DFT results

| Formula | Symmetry | Theory | Bulk modulus [GPa] |
|---|---|---|---|
| MgYFe4 | F-43m | HSE06 | 81 |
| ZrNbV4 | F-43m | PBEsol | 174 |
| ordered Zr$_{0.5}$Ti$_{0.5}$VO$_4$ | P1 | PBEsol | 190 |
| SrAg$_2$PtGe | I4mm | PBEsol | 85 |
| RbAgTe | P-6m2 | vdW-DF3-opt2 | 27 |
| ordered Ta$_{0.25}$Nb$_{0.75}$C | I4/mmm | PBEsol | 328 |
| ordered AlP$_{0.2}$As$_{0.8}$ | I-4 | PET-OMAD-S (machine-learned potential) | 70 |
| ZrCr5Ga2 | P-4m2 | PBEsol | 181 |